First-principles data

* LiO₂Cl (space group Cmcm), at 1 GPa: HSE06+D3 (remark: without LO-TO splitting) maximum zone-center phonon frequency (no LO-TO splitting) 895 cm-1